DFT results

Task: estimate the HSE06 on r2SCAN geometries result for an In atom (bonded to 7 O; 3.89 Å from the defect) at an O vacancy holding two H (charge 0; as two H on metals; the missing O was bonded to 1 In and 3 Zn; nearest metals Zn at 1.9 Å, Zn at 1.9 Å, In at 2.1 Å, Zn at 2.2 Å and In at 3.6 Å) in amorphous mixed oxide of indium, gallium and zinc in the atomic proportions 5:1:6 (remark: such values missed their lab check, which had only other elements; a learned potential made the glass).
Answer: ¹¹⁵In nuclear quadrupole coupling constant (C_Q) 237 MHz

Task: estimate the r2SCAN + T-matrix and Boltzmann transport result for a vanadium-on-Zn substitution in wurtzite ZnO (charge +3, no free-carrier scattering, 1e20 defects/cm³) (remark: this method missed its lab check on dopants that give free carriers; the defect's scattering is probably a little low).
Answer: average defect scattering rate of 1.5 THz phonons from the force-constant difference alone 4.9 ns⁻¹, average defect scattering rate of 2 THz phonons from the force-constant difference alone 23 ns⁻¹, average defect scattering rate of 3 THz phonons from the force-constant difference alone 130 ns⁻¹ and average defect scattering rate of 4 THz phonons from the force-constant difference alone 110 ns⁻¹

Task: estimate the r2SCAN+rVV10 result for the band of the twist of SiH2 bonded to Cl and Ge (one mode per cell) at the reacting site before the step SiH2Cl* → SiH* + HCl(g) (at two bonded surface atoms (Ge-SiH2Cl and Ge-H)) on Si(110) with adsorbed H covering the rest of the surface (1.3 nm² cell) (remark: not checked against measurements; this method's intensities are noisy on Si and Ge, and weak ones by twofold or more).
Answer: IR intensity per cell with the field normal to the surface 0.0 km/mol

Q: What does HSE06 on r2SCAN geometries give for a Ga atom (bonded to 4 O; 2.33 Å from the defect) at interstitial H (charge -1; as a hydroxyl; nearest metals Ga at 2.3 Å, In at 2.7 Å, In at 2.7 Å, Zn at 3.1 Å and In at 3.2 Å) in amorphous In-Ga-Zn oxide (In:Ga:Zn = 3:1:2) (remark: such values missed their lab check; a learned potential made the glass; metals trap two of the electrons, and in HSE06 such forms are almost never as stable as charge +1; includes a lasting rearrangement of the glass)?
A: The gallium-71 quadrupolar coupling C_Q is 17.1 MHz.

Task: estimate the RPBE//rev-vdW-DF2 result for CH2NH2* ⟶ CH2NH* + H* at the Si-terminated (011) facet of IrSi (lattice constants b < a < c) (remark: not checked against measurements).
Answer: energy change of the surface reaction, each species adsorbed on its own 0.17 eV

Task: estimate the r2SCAN ΔSCF on r2SCAN+rVV10 geometries result for a Cl atom (bonded to Mo) of intact adsorbed MoO2Cl2 on adsorbate-free Ge(100) with buckled Ge-Ge dimers in a p(2×2) arrangement (coverage 0.78 per nm²) (remark: not checked against measurements; less sure, as electrons probably drifted into a level that the hole pulls down).
Answer: chemical shift ΔEb of the chlorine 2p3/2 binding energy relative to chlorine bonded to molybdenum in MoO2Cl2 vapour -3.26 eV and final-state term of ΔBE(Cl 2p3/2) vs. gas-phase MoO2Cl2 (reference Cl bonded to Mo) -2.17 eV

Q: What does ωB97X-D3(BJ) give for the product complex of the gas-phase abstraction MoI4 + H → MoI3 + HI (quartet)?
A: The relative entropy at 298 K and 1 bar (vs. separated reactants) is -66.7 J/(mol K), the overall charge on the first reactant's atoms by Hirshfeld (stockholder) partitioning is -0.08 e and the Nα − Nβ on the first reactant fragment is 3.00.

Task: estimate the ωB97X-D3(BJ) result for gaseous AuCl(PMe3)⁻ (doublet, in loosely held pieces, anion of: chloro(trimethylphosphine)gold) (remark: the ion is at best metastable).
Answer: R_Au–Cl 2.424 Å and R_Au–P 4.693 Å

Q: What does rev-vdW-DF2 give for cyclo[C(CHC)CCCHCH](ads) → CCHCHC(C)CHC(ads) on Ir(111) (remark: the saddle has no imaginary mode on a rigid slab; DFT didn't follow the whole path)?
A: The carbon–carbon distance in the transition structure (bond being broken) is 1.81 Å, the net Bader charge of the adsorbate at the transition state is -0.78 e and the ΔZPE‡ (forward) is -0.07 eV.

Q: What does LDA give for wurtzite GaN with Li on 2.08% of the cation sites and Ti on 4.17% of the cation sites (stress-free, one quasi-random Ga45Ti2LiN48 cell, single domain) (remark: not checked against measurements)?
A: The elastic modulus C11 is 348 GPa, the elastic modulus C12 is 137 GPa, the elastic modulus C13 is 104 GPa, the elastic modulus C33 is 379 GPa and the elastic modulus C44 is 91 GPa.

Q: What does r2SCAN+rVV10 give for a freestanding (100)-oriented film of θ-phase Al2O3 (C2/m, 6 cation layers thick) (indexed on a 11.8 × 2.9 × 5.6 Å cell, at +2% biaxial strain, bare) (remark: not checked against measurements; the k-mesh can miss a band edge)?
A: The two-surface average ionization energy (IE) is 7.04 eV, the E_vac − E_CBM averaged over both faces is 2.07 eV and the calculated band-gap energy (counting any surface states) is 4.96 eV.

Q: What does RPBE on r2SCAN+rVV10 geometries give for the short-circuited Pt/PbTiO3/Pt heterostructure (tetragonal P4mm film, all layers (001)-oriented) (17 cation planes thick, ending in PbO, at -1% biaxial strain, fcc Pt strained to fit the film, abrupt single-domain model) (remark: the same calculation in r2SCAN+rVV10 missed its lab check; includes any change in the interface's bonding)?
A: The Φn(P away from electrode) − Φn(P toward electrode) is 0.42 eV.

Q: What does ωB97M-V/SMD//B3LYP-D4 with no outer waters give for aqueous C4H15N3²⁺ (singlet, protonated at amine N ×2; ligand, in any protonation state: diethylenetriamine)?
A: The IAO charge on the most negative donor atom is -0.55 e and the IAO partial charge of the most positively charged hydrogen atom is 0.392 e.

Q: What does CCSD(T)//PBE0-D3(BJ) give for the gas-phase reaction Hf(nPr)(OMe)3 → HfH(OMe)3 + propene (remark: not checked against measurements)?
A: The single-step barrier height in enthalpy at 298 K is 142.4 kJ mol⁻¹.

Task: estimate the r²SCAN result for interstitial O atom at the boundary between fcc Rh grains meeting on (1 -4 1)/(-11 -4 5), asymmetric Σ27, 35.4° (site ranked 75 of 146 from the most stable by a learned potential, 1.09 solute atoms per nm²) (remark: not checked against measurements).
Answer: segregation energy relative to the most stable bulk Rh site (negative = bound) -0.81 eV

Task: estimate the HSE06 ΔSCF on r2SCAN geometries result for a hydroxyl's O at an O vacancy holding two H (charge +2) in amorphous InGaZnO4 (remark: a learned potential made the glass; without the cell's charged background, about 0.2 eV higher per unit of positive charge; some sites aren't minima in HSE06; some sites include a lasting rearrangement of the glass).
Answer: O 1s XPS binding-energy shift from the element's mean in the defect-free film (15-site average) 1.44 eV, O 1s binding energy minus its mean over O atoms in the defect-free film, lowest of 15 sites 0.46 eV, XPS binding-energy shift of O 1s from the oxygen average in the defect-free film (highest value among 15 sites) 2.01 eV, average O 1s BE shift for the 4 sites with 1 In and 1 Ga nearest neighbors (vs. the O mean in the defect-free film) 1.29 eV and average O 1s binding energy shift of the 3 O atoms coordinated by 1 In, 1 Ga and 1 Zn, with respect to the O average in the defect-free film 1.63 eV

Q: What does transition-state theory on r2SCAN+rVV10 (no better than guessing on published processes) give for the initial uptake of MoCl5 after the inhibitor pyridine (100 Pa; a layer with a one-molecule gap in each cell wherever it stays) on bare molybdenum(110) versus amorphous TiO2, OH coverage 4.1 nm⁻² (precursor at 10 Pa) (remark: this method missed its lab check on sticking probabilities; first steps on ideal surfaces, not a film's selectivity; one patch of a glass that a learned potential made; this approach missed its lab check on selectivity; uptake on Mo(110) may be too high)?
A: The log10 of the ratio of the uptake rate on Mo(110) to that on TiO2 at 250 °C is 0.0, the log10 of the ratio of the uptake rate on Mo(110) to that on TiO2 at 400 °C is 0.1 and the log10 of the ratio of the uptake rate on Mo(110) to that on TiO2 at 550 °C is 0.4.

Task: estimate the DD-r2SCAN result for a Fe-on-Hf substitution (Fe(Hf)) in m-HfO2 (net spin 5 μB at charge +1 and 4 μB at charge 0) (remark: the spin is unsure; a lower electronic state was found; the host also self-traps holes; such values missed their lab check).
Answer: vertical optical transition energy for hole ionization at q = +1 2.51 eV

Task: estimate the r2SCAN+rVV10 result for AlMe3 adsorbed on bare Re(0001) (coverage 0.95 per nm², intact).
Answer: surface deformation energy 0.23 eV, adsorbate distortion energy 1.02 eV, E_int between the deformed adsorbate and surface -3.44 eV and nonlocal vdW term of the adsorption energy -0.63 eV

Task: estimate the r²SCAN result for an O atom (bonded to 1 In and 2 Ga; 3.58 Å from the defect) at interstitial H (charge +1; as a hydroxyl; nearest metals Ga at 2.4 Å, Ga at 2.5 Å, Ga at 2.6 Å, Ga at 2.6 Å and In at 2.7 Å) in amorphous mixed oxide of indium, gallium and zinc in the atomic proportions 1:4:1 (remark: not checked against measurements; a learned potential made the glass; without the cell's charged background, about 0.2 eV higher per unit of positive charge; with the core hole its sign may differ).
Answer: O 1s binding energy shift in the initial-state approximation, relative to the O mean in the pristine film 0.55 eV and initial-state ΔBE(O 1s) vs. the same atom without the defect 0.13 eV

Task: estimate the HSE result for an O vacancy near the interface of HfO2/SiO2 on the Si(001) substrate (2.7 Å into the amorphous SiO2 from interface 2, the first interface of SiO2 with HfO2, at a site bonded to 2 Si) (remark: one site in one model; one charge is only metastable; not converged with the cell's size; this method missed its lab check; includes rebonding).
Answer: 1D configuration coordinate offset ΔQ, charge states +2/0 15.8 amu^½ Å

Task: estimate the LAK on r2SCAN geometries result for an O atom (bonded to 1 In, 1 Ga and 1 Zn; 3.19 Å from the defect) at an O vacancy holding one H (charge -1; as H on metal; the missing O was bonded to 2 In and 1 Ga; nearest metals Ga at 1.6 Å, In at 1.9 Å, In at 2.3 Å, In at 3.2 Å and Zn at 3.3 Å) in amorphous In-Ga-Zn oxide (In:Ga:Zn = 1:2:1) (remark: such values missed their lab check; a learned potential made the glass; metals trap two of the electrons, and in HSE06 such forms are almost never as stable as charge +1; the sign means little, as η is near 1).
Answer: C_Q (e²qQ/h) of ¹⁷O -4.50 MHz

Q: What does RPBE//rev-vdW-DF2 give for the surface step Al(C2H5)3F* + TaF4* → Al(C2H5)2F* + Ta(C2H5)F4* on the aluminum-terminated (110) face of Al3Ta (remark: the saddle is only one stage's, and another may be higher; DFT didn't follow the whole path)?
A: The reaction barrier referenced to the separately adsorbed reactants is 0.82 eV.

Task: estimate the r²SCAN result for a H–N defect pair (H(i)–N(C)) in 4H-SiC (4H polytype, charge 0, on the C site with 4 Si at 1.89 Å, atom: Si with 1 H at 1.66 Å, 3 C at 1.89 to 1.96 Å and 1 N at 1.93 Å, 1.7 Å from the defect).
Answer: ground-state Bader charge of Si 2.76 e and Bader charge difference Δq of Si (defective minus pristine crystal) 0.03 e